| Compound | Case | Functional | Remark | Initial-state chemical shift of the O 1s binding energy from its mean in the defect-free film [eV] | Initial-state chemical shift of the O 1s XPS binding energy from the same atom's defect-free value [eV] |
|---|---|---|---|---|---|
| amorphous In-Ga-Zn oxide (In:Ga:Zn = 1:1:4) | O atom (bonded to 2 In and 2 Zn; 3.70 Å from the defect) at interstitial H (charge -1; as a hydroxyl; nearest metals Zn at 2.4 Å, Zn at 2.5 Å, Ga at 2.5 Å, Ga at 2.8 Å and In at 3.2 Å) | DFT (r2SCAN) | not checked against measurements; a learned potential made the glass; it may ionize in a larger cell; metals trap two of the electrons, and in HSE06 such forms are almost never as stable as charge +1; includes a lasting rearrangement of the glass; without the cell's charged background, about 0.2 eV higher per unit of positive charge; with the core hole its sign may differ | 0.05 | -0.04 |
| amorphous InGaZnO4 of low density (5.24 g/cm³) | O atom (bonded to 1 In and 2 Zn; to 2 In and 2 Zn without the defect; 3.22 Å from the defect) at an O vacancy (charge 0; the missing O was bonded to 3 In and 1 Zn; nearest metals In at 1.5 Å, In at 2.0 Å, Zn at 2.8 Å, In at 2.8 Å and In at 3.3 Å) | DFT (r2SCAN) | not checked against measurements; a learned potential made the glass; with the core hole its sign may differ | -0.42 | -0.21 |
| a-In–Ga–Zn–O with cation ratio In:Ga:Zn = 2:3:1 | O atom (bonded to 3 In; 3.72 Å from the defect) at interstitial H (charge -1; as a hydroxyl; nearest metals Zn at 2.4 Å, In at 2.5 Å, In at 2.5 Å, In at 2.6 Å and In at 2.9 Å) | DFT (r2SCAN) | not checked against measurements; a learned potential made the glass; metals trap two of the electrons, and in HSE06 such forms are almost never as stable as charge +1; includes a lasting rearrangement of the glass; without the cell's charged background, about 0.2 eV higher per unit of positive charge; with the core hole its sign may differ | -0.60 | -0.22 |
| amorphous In-Ga-Zn oxide (In:Ga:Zn = 1:2:1) | O atom (bonded to 2 In and 1 Ga; 2.92 Å from the defect) at an O vacancy holding one H (charge +1; as H on metal; the missing O was bonded to 1 In, 2 Ga and 1 Zn; nearest metals Ga at 1.8 Å, Ga at 2.1 Å, In at 2.2 Å, Zn at 2.4 Å and Zn at 3.6 Å) | DFT (r2SCAN) | not checked against measurements; a learned potential made the glass; without the cell's charged background, about 0.2 eV higher per unit of positive charge; with the core hole its sign may differ | -0.49 | 0.10 |
| amorphous In-Ga-Zn oxide (In:Ga:Zn = 2:1:2) | O atom (of a hydroxyl; neighbours Zn at 1.94 Å (which has 4 O), Ga at 2.14 Å (5 O), In at 2.25 Å (4 O); H at 1.001 Å; 1.0 Å from the defect) at interstitial H (charge -1; as a hydroxyl; nearest metals Zn at 2.4 Å, Ga at 2.5 Å, Ga at 2.6 Å, In at 2.8 Å and Ga at 2.8 Å) | DFT (r2SCAN) | not checked against measurements; a learned potential made the glass; the structure isn't a minimum in HSE06; it may ionize in a larger cell; metals trap two of the electrons, and in HSE06 such forms are almost never as stable as charge +1; includes a lasting rearrangement of the glass; without the cell's charged background, about 0.2 eV higher per unit of positive charge; with the core hole its sign may differ | 0.26 | 0.33 |
| a-In–Ga–Zn–O with cation ratio In:Ga:Zn = 3:1:2 | O atom (bonded to 4 In; 2.60 Å from the defect) at an O vacancy holding two H (charge +2; as one H on metal and a hydroxyl; the missing O was bonded to 4 In; nearest metals In at 2.0 Å, In at 2.2 Å, In at 2.3 Å, In at 2.5 Å and Ga at 3.5 Å) | DFT (r2SCAN) | not checked against measurements; a learned potential made the glass; includes a lasting rearrangement of the glass; without the cell's charged background, about 0.2 eV higher per unit of positive charge; with the core hole its sign may differ | 0.92 | 0.34 |
| In2O3 in the amorphous state | O atom (bonded to 3 In; 2.52 Å from the defect) at interstitial H (charge -1; as H on metal; nearest metals In at 1.9 Å, In at 2.0 Å, In at 2.8 Å, In at 2.8 Å and In at 3.1 Å) | DFT (r2SCAN) | not checked against measurements; a learned potential made the glass; usually not the lowest form at this charge; includes a lasting rearrangement of the glass; without the cell's charged background, about 0.2 eV higher per unit of positive charge; with the core hole its sign may differ | -0.10 | -0.14 |
| amorphous In-Ga-Zn oxide (In:Ga:Zn = 3:1:1) | O atom (neighbours Ga at 1.83 Å (which has 4 O), Zn at 1.86 Å (4 O), In at 2.04 Å (5 O); 3.11 Å from the defect) at an O vacancy (charge 0; the missing O was bonded to 1 In and 3 Zn; nearest metals In at 1.2 Å, Zn at 2.0 Å, Zn at 2.4 Å, Zn at 2.8 Å and Zn at 3.3 Å) | DFT (r2SCAN) | not checked against measurements; a learned potential made the glass; with the core hole its sign may differ | -0.32 | -0.71 |